First-principles data

## Sn2PtS3Se3 [Cm]
PBEsol results
theoretical widest gap near the Fermi level: 0.887 eV
theoretical gap between filled and empty levels: 0.887 eV